Q: What does r2SCAN meta-GGA give for magnesium copper phosphide (Mg2Cu6P5) (I4/mmm, no. 139)?
A: The average interband ε₂ between 800 and 2500 nm is 7.5.

Q: What does r2SCAN meta-GGA give for LaPO (Cmcm)?
A: The interband contribution to ε_2 at 0.5 eV is 46, the interband contribution to ε_2 at 0.75 eV is 15, the interband contribution to ε_2 at 1 eV is 4.6, the interband contribution to ε_2 at 1.25 eV is 2.1, the interband contribution to ε_2 at 1.5 eV is 1.2 and the interband contribution to ε_2 at 2 eV is 0.62.

Q: What does r2SCAN+rVV10 give for lanthanum zinc arsenide (LaZn3As3) (P6_3/m, no. 176)?
A: The average atomic basin volume of lanthanum from Bader analysis is 21.9 Å³, the average atomic basin volume of zinc from Bader analysis is 16.6 Å³ and the average atomic basin volume of arsenic from Bader analysis is 29.1 Å³.

Task: estimate the r2SCAN meta-GGA result for intermetallic CaYZn10 (Pmmm, no. 47).
Answer: modulus of rigidity 53.9 GPa, Young's modulus (Y) 133 GPa, Poisson's coefficient ν 0.23, D_calc 6.46 g/cc, bulk modulus under hydrostatic loading 81.4 GPa and universal anisotropy 0.14

Task: estimate the r2SCAN+U result for RbBe2MoF8 (R-3).
Answer: Mo atomic magnetic moment μ(Mo) 1.78 μ_B

Q: What does r2SCAN meta-GGA give for RbEu(SeO4)2 (C2/m)?
A: The effective valence band density of states (300 K) is 4e+20 cm^-3, the separation of the two highest valence bands in the VBM spin channel is 0.02 eV and the splitting between the highest spin-up and highest spin-down valence states is 0.36 eV.

Task: estimate the r2SCAN meta-GGA result for titanium gold antimonide (Ti6AuSb2) (P-62m, no. 189).
Answer: C_abs/V of a small sphere in water (400–700 nm) 14 μm²/μm³ and C_abs/V of a small sphere in water (700–1350 nm) 4.2 μm²/μm³

Task: estimate the r2SCAN meta-GGA result for intermetallic SrZn3In (I4mm, no. 107).
Answer: 450 nm reflectance 51 %, 550 nm reflectance 68 %, 633 nm reflectance 65 % and 650 nm reflectance 64 %

Q: What does HSE06 hybrid DFT give for strontium gallium phosphide (Sr5Ga2P6) (Pbam, no. 55)?
A: The computed VBM–CBM gap is 0.73 eV.

Task: estimate the r2SCAN meta-GGA result for Ag2ZnSiSe4 (I-4, no. 82).
Answer: average electron effective mass 0.15 m₀

Q: What does r2SCAN+rVV10 give for LiHgInBr4 (C2/m)?
A: The absolute value of the nuclear quadrupole coupling constant of indium is 37.9 MHz and the highest In NQR frequency is 6.26 MHz.

Q: What does r2SCAN+U give for vanadium fluorophosphate (P-1, no. 2)?
A: The spin splitting between the valence band edges is 0.90 eV and the spin splitting between the conduction band edges is 0.88 eV.

Task: estimate the r2SCAN meta-GGA result for calcium ruthenium phosphide (CaRu6P4) (P-6m2, no. 187).
Answer: average interband ε₂ between 800 and 2500 nm 41

Q: What does r2SCAN shifted to the HSE06 gap give for bismuth copper platinum oxide (Bi2CuPtO6) (P2_1/c, no. 14)?
A: The refractive index at 589 nm for light polarized nearly perpendicular to the ab plane is 2.78, the refractive index at 589 nm for light polarized at 13° to b is 3.42 and the index of refraction at 13° to the a-axis for a wavelength of 589 nm is 3.53.

Q: What does r2SCAN+rVV10 give for francium uranium sulfide (Fr4US5) (I4, no. 79)?
A: The computed smallest direct band-gap energy E_g,dir is 1.17 eV, the computed band gap in the presence of spin-orbit coupling is 0.96 eV and the computed minimum vertical band gap in the presence of SOC is 1.00 eV.

Q: What does r2SCAN+rVV10 give for mercury monohydride (Fddd, no. 70)?
A: The volume is 20.2 Å^3/atom.

Task: estimate the r2SCAN+rVV10 result for Ag3InTiSe4 (P-43m) (remark: elastically unstable).
Answer: C11 53.2 GPa, C12 28.4 GPa and C44 -2.1 GPa

Task: estimate the r2SCAN + spin-orbit coupling result for intermetallic MnGa4Al (I4/mcm, no. 140).
Answer: magnetocrystalline anisotropy coefficient -0.21 MJ/m³ and MAE -0.13 meV per magnetic atom

Q: What does r2SCAN meta-GGA give for manganese zinc carbide (Mn3ZnC2) (P6_3/mmc, no. 194)?
A: The interband contribution to ε_2 at 3 eV is 13 and the interband contribution to ε_2 at 5 eV is 10.

Task: estimate the r2SCAN meta-GGA result for intermetallic Ti2Fe3Ir (P6_3/mmc, no. 194).
Answer: E_f -0.35 eV per atom

Q: What does r2SCAN meta-GGA give for ZrMo3B2C2 (Amm2)?
A: The C44 is 165 GPa, the C55 is 150 GPa and the C66 is 239 GPa.

Q: What does r2SCAN meta-GGA give for potassium lithium niobium oxide (KLi4NbO5) (P-1, no. 2)?
A: The potassium 3p occupation number per atom is 6.0, the centroid of the occupied K 3p PDOS (E_VBM = 0) is -12.51 eV, the niobium 4d occupation number per atom is 2.6, the centroid of the occupied Nb 4d PDOS (E_VBM = 0) is -3.26 eV, the oxygen 2p occupation number per atom is 5.2 and the centroid of the occupied O 2p PDOS (E_VBM = 0) is -1.78 eV.

Task: estimate the r2SCAN+rVV10 shifted to the HSE06 gap result for C3H19NNa2O12P2 (P-1, no. 2).
Answer: absorption threshold for vertical transitions at α = 1 μm⁻¹ 6.80 eV, computed onset energy in excess of the band gap E_g 0.57 eV, absorption threshold for vertical transitions at α = 10 μm⁻¹ 8.40 eV, α_direct at λ = 589 nm 0.00 per μm and ideal solar conversion efficiency of a 0.5 micron thick PV cell without phonon-assisted absorption 0.0 %

Q: What does r2SCAN meta-GGA give for calcium chromium carbide (CaCr4C4) (I4/m, no. 87) (remark: metallic, and in good metals electrons carry most of the heat)?
A: The Pugh's ratio B/G is 1.90, the longitudinal wave velocity is 7.95 km/s, the transverse acoustic velocity is 4.42 km/s, the mean sound speed is 4.93 km/s, the Debye characteristic temperature is 664 K and the lower limit of lattice thermal conductivity is 1.9 W/(m·K).